Computed values

HSE06 (partly with r2SCAN force constants) + T-matrix and Boltzmann transport predicts that Pt on C's site in 3C-SiC [F-43m] (charge +2, no free-carrier scattering, 1e20 defects/cm³) (remark: the same calculation in r2SCAN missed its lab check on dopants that give free carriers; the defect's scattering is probably a little low; from a small supercell, whose images affect the defect strongly) has a κ_lat at 300 K with boundary scattering (L = 20 nm) of 30.2 W/m·K, a κ_lat at 300 K with boundary scattering (L = 100 nm) of 67.7 W/m·K and a κ_lat at 300 K with boundary scattering (L = 1000 nm) of 112 W/m·K.
PBEsol (partly with r2SCAN force constants) + T-matrix and Boltzmann transport gives Sb on C's site in C [Fd-3m] (charge +1, no free-carrier scattering) (remark: the same calculation in r2SCAN missed its lab check on dopants that give free carriers; rough, as it's largely extrapolated to long waves; from a small supercell, whose images affect the defect strongly) a κ_L at 300 K with 1 × 10²¹ defects/cm³ of 112 W/m·K.
r2SCAN + T-matrix and Boltzmann transport predicts that Pt on Al's site in alpha-Al2O3 [R-3c] (charge +1, no free-carrier scattering, averaged over directions) (remark: this method missed its lab check on dopants that give free carriers; the defect's scattering is probably a little low) has a κ_L at 300 K with 1 × 10¹⁷ defects/cm³ of 39.5 W/m·K, a lattice thermal conductivity at 300 K for a defect concentration of 1 × 10¹⁸ cm⁻³ of 39.2 W/m·K, a κ_L at 300 K with 1 × 10¹⁹ defects/cm³ of 36.5 W/m·K, a κ_L at 300 K with 1 × 10²⁰ defects/cm³ of 25.7 W/m·K and a κ_L at 300 K with 1 × 10²¹ defects/cm³ of 10.9 W/m·K.
HSE06 (partly with r2SCAN force constants) + T-matrix and Boltzmann transport gives Si on Zn's site in ZnInGaO4 [R3m] (ordered model, charge +2, no free-carrier scattering, 1e20 defects/cm³) (remark: the same calculation in r2SCAN missed its lab check on dopants that give free carriers; the defect's scattering is probably a little low; the real, disordered material conducts heat much less well) an in-plane (⊥ c) lattice thermal conductivity at 300 K of 19.7 W/m·K and a c-axis lattice thermal conductivity κ_L at 300 K of 13.2 W/m·K.